Calculated properties

compound & symmetry & case & theory & density of states within about 0.4 eV of the Fermi energy [states/eV per atom] \\
\hline
Ge6Ru7Zr4 & Im-3m, no. 229 & Pb_Ge defect, 1 in 12 & HISS & 0.116 \\
CoSiTi & P-62m, no. 189 & Cd_Co defect, 1 in 9 & LDA & 0.743 \\